{"compound": "GeC3", "space_group": "#115", "system": "neutral vacancy on the germanium sublattice, 32-atom supercell", "method": "GFN1-xTB (tight binding)", "computed widest gap near the Fermi level [eV]": 1.881, "computed gap between filled and empty levels [eV]": 1.881}
{"compound": "Zr2TiSnN4Cl4", "space_group": "#42", "system": "neutral antisite titanium on the zirconium sublattice, relative to the pure elements, supercell of 36 atoms", "method": "MACE-MPA-0+D3(BJ) (machine-learned potential)", "defect formation energy [eV]": 0.59}
{"compound": "In4Ga3P6As", "space_group": "#8", "method": "DFT (PBEsol)", "computed widest gap near the Fermi level [eV]": 0.733, "computed gap between filled and empty levels [eV]": 0.733}
{"compound": "AlN (aluminium nitride)", "system": "(10-10)-oriented surface, 13.5 Å thick film", "method": "PBE0@PBE", "computed smallest direct gap [eV]": 4.833, "experiment": "bulk AlN (wurtzite, P63mc): band gap = 6.2 eV (300 K, direct)"}
{"compound": "Hf2Ta3C5", "space_group": "C2/m", "method": "DFT (PBEsol)", "lattice constant a [Å]": 5.517, "lattice constant b [Å]": 3.185, "lattice constant c [Å]": 13.13}
{"compound": "GaAlNP", "space_group": "#8", "system": "(0 1 0)-oriented surface, 5.2 Å thick film", "method": "DFT (PBEsol)", "computed band gap [eV]": 1.23}
{"compound": "Ga5AlAs6", "space_group": "R3", "system": "neutral As vacancy (site 4 of 4), 24-atom cell", "method": "DFT (PBEsol)", "computed gap between filled and empty levels [eV]": 0.000}
{"compound": "YNbO4 (yttrium orthoniobate)", "space_group": "#13", "system": "neutral interstitial lithium atom, 24-atom supercell", "method": "mBJ", "computed widest gap near the Fermi level [eV]": 4.303, "computed gap between filled and empty levels [eV]": 0.000, "experiment": "undoped YNbO4 (C2/c): band gap = 4.1 eV"}
{"compound": "NbAs2 (niobium diarsenide)", "space_group": "#12", "system": "(1 1 0)-oriented surface, 9.3 Å thick film", "method": "DFT (PBEsol)", "work function [eV]": 4.97}
{"compound": "FeCoC2O6", "space_group": "#148", "method": "DFT-LDA", "remark": "doubtful", "density of states within about 0.4 eV of the Fermi level [states/eV per atom]": 0.712, "spin polarisation near the Fermi level [%]": -87.55}
{"compound": "Lu2TaNbO8", "space_group": "#3", "system": "nitrogen atom occupying an oxygen lattice site (site 2 of 4), sublattice concentration 1/16", "method": "r²SCAN+D3(BJ)-ATM", "net spin moment of the cell [μB]": 1, "largest spin moment on one atom [μB]": 0.530}
{"compound": "TaMo", "space_group": "#65", "system": "manganese atom occupying a molybdenum lattice site, x_Mn = 25%", "method": "DFT (PBE)", "lattice constant a [Å]": 3.200, "lattice constant b [Å]": 4.623, "lattice constant c [Å]": 4.416, "mean distance from the doped site to its 8 nearest neighbours [Å]": 2.769, "change in volume per atom [%]": -3.121}
{"compound": "PtNiSi2", "space_group": "Pmn21", "system": "(100) surface, 7.0 Å film", "method": "DFT (PBEsol)", "work function [eV]": 4.93}
{"compound": "Pt12Pd2Au", "space_group": "C2/m", "method": "DFT (PBEsol)", "remark": "doubtful", "density of states within about 0.4 eV of the Fermi level [states/eV per atom]": 1.474}
{"compound": "Ca6AuMg", "space_group": "#12", "system": "(1 0 0)-oriented surface, 11.8 Å thick film", "method": "DFT (PBE)", "work function [eV]": 2.77}
{"compound": "Mg2InGa3O8", "space_group": "#166", "method": "SevenNet-l3i5 (machine-learned potential)", "energy of formation [eV/atom]": -2.04}
{"compound": "Ni2GeSi", "space_group": "#4", "system": "(1 0 0)-oriented surface, 9.2 Å thick film", "method": "DFT (r2SCAN)", "work function [eV]": 4.70}
{"compound": "rock-salt titanium(IV) carbide", "space_group": "#225", "system": "(1 1 0)-oriented surface, 4.6 Å thick film", "method": "DFT (PBE)", "density of states within about 0.2 eV of the Fermi level [states/eV per atom]": 0.502}
{"compound": "beta-stannous telluride", "system": "(0 0 1)-oriented surface, 6.3 Å thick film", "method": "DFT (PBEsol)", "computed smallest direct gap [eV]": 0.475, "experiment": "bulk SnTe (Fm-3m): band gap = 0.3 eV (0 K)"}
{"compound": "CoNi4Al5", "space_group": "#123", "method": "SevenNet-0 (machine-learned potential)", "shear modulus (Hill average) [GPa]": 44.77, "Young's modulus (Hill average) [GPa]": 123.6, "elastic constant C11 [GPa]": 198.4, "elastic constant C12 [GPa]": 157.6, "elastic constant C13 [GPa]": 158.7, "elastic constant C33 [GPa]": 204.0}
{"compound": "Mg4P2Se", "space_group": "#123", "system": "neutral vacancy on the magnesium sublattice (next to 2 P and 2 Se), 28-atom supercell", "method": "DFT (PBE)", "mean outward shift of the defect site's first shell of neighbours [Å]": 0.114, "largest shift of a host atom [Å]": 0.151}
{"compound": "GeGaSbTe4", "space_group": "#160", "system": "ultrathin sheet, layer count 1", "method": "DFT-LDA", "remark": "doubtful", "work function [eV]": 5.06}
{"compound": "MoTe4Br", "space_group": "#2", "system": "ultrathin sheet, layer count 1", "method": "DFT (r2SCAN)", "ionization energy [eV]": 5.28}
{"compound": "Al2AsBi", "space_group": "#156", "system": "(11-20)-oriented surface, 12.8 Å thick film", "method": "B3LYP", "computed smallest direct gap [eV]": 1.639}